Crystal, Symmetry, System, Theory, Volume per atom [Å^3/atom]
Be1 Mg3 Se4, I-42m, -, DFT (r2SCAN), 23.7
Hf5 Pd4 V1, Cmmm, -, MACE-MPA-0 (machine-learned potential), 18.3
Ag1 Au1 In2 Zr8, C2/m, +1% biaxial strain in the (001) plane, HISS+SOC, 21.8
Br4 Li2 Mg1, Cmmm, -, rVV10, 23.5